First-principles data

Task: estimate the MS-B86bl result for PtIr (Pm-3m).
Answer: formation energy 0.4 eV/atom

Q: What does DFT-r2SCAN give for Ba2SrCu3As3 (R32) (+0.5% uniaxial strain along [11-20])?
A: The mean transverse strain is -0.109 %.

Q: What does MS-B86bl give for Al2IrCrO8 (Cmmm) (on the lattice of Sc2IrCrO8)?
A: The computed band gap is 0.0 eV.

Q: What does DFT (LDA) give for HfMnCoPt (Pmmm)?
A: The lowest optical phonon at the zone centre (negative if imaginary) is 116.0 cm⁻¹.

Q: What does DFT-r2SCAN give for ordered Sc<sub>0.8</sub>Ga<sub>0.2</sub>N (I-4m2)?
A: The bulk modulus is 154 GPa.

Task: estimate the r2SCAN+rVV10 result for SnGa<sub>4</sub>Ca<sub>5</sub> (P4/mmm).
Answer: volume 25 Å³/atom

Q: What does DFT (LDA) give for Mn<sub>4</sub>YBaP<sub>4</sub> (P4/mmm) (under 3 GPa)?
A: The net magnetic moment is 0.1 μB/atom.

Q: What does PET-MAD-S 1.6 (machine-learned potential) give for PdRuHf<sub>2</sub>P<sub>2</sub> (I-42d)?
A: The lowest optical phonon at the zone centre (negative if imaginary) is 81.60 cm⁻¹.

Q: What does DFT-r2SCAN give for Na2Li2MoO4 (C2/m)?
A: The volume is 11 Å³/atom.

Task: estimate the DFT-HSE06 result for SrAuBi (P-6m2).
Answer: bulk modulus 45 GPa

Q: What does PET-OMat-S (machine-learned potential) give for GaB<sub>2</sub>As<sub>3</sub> (P6<sub>3</sub>mc)?
A: The volume is 17 Å³/atom.

Q: What does MGGAC give for europium oxybromide (P4/nmm) (uniaxial [001] strain of +1.6%)?
A: The largest spin moment on one atom is 5.906 μB.